First-principles data

- PaCl5 (010) (C2/c, No. 15), top layer Cl, then 2 Cl, from the bulk band edges: r2SCAN+rVV10 EA 5.74 eV
- Cs2IrCl6 (111) (Fm-3m, No. 225), top layer Cs, then 3 Cl, from the bulk band edges: HSE06 EA 5.37 eV
- AgScCr2O8·2H2O (001) (P-1, No. 2), top layer a half-occupied layer of Ag, then O, from the bulk band edges: r2SCAN EA 5.26 eV
- Cu2MgGeSe4 (110) (I-42m, No. 121), top layer MgGeSe2, then Se, from the bulk band edges: r2SCAN EA 4.83 eV
- Se2S (100) (C2, No. 5), top layer Se, then S, from the bulk band edges: r2SCAN+rVV10 EA 3.85 eV
- Ag2NiCr2S6 (100) (C2/m, No. 12), top layer S, then 2 S, from the bulk band edges: r2SCAN EA 5.52 eV
- Ruddlesden-Popper K3Zn2F7 (101), top layer a half-occupied layer of F, then ZnF, F and K, from the bulk band edges: HSE06 EA 1.26 eV
- monoclinic CuF2 (P21/c), (110) surface, ending in half a plane of F over half a plane of Cu, half a plane of F and Cu, from the bulk band edges: r2SCAN EA 5.79 eV
- Zr3TiO8 (101) (I-42m, No. 121), top layer O, then Zr, from the bulk band edges: r2SCAN EA 2.76 eV
- beta-MoSi2 (10-10), top layer 2 Si, then Si, from the bulk band edges: HSE06 EA 3.91 eV
- Bi2TiO5 (001) (Pnma, No. 62), top layer Bi, then O and O, from the bulk band edges: HSE06 EA 1.69 eV
- Na2NbO2(AsO4) (C2/c), (100) surface, ending in half a plane of Na over O, from the bulk band edges: HSE06 EA 1.95 eV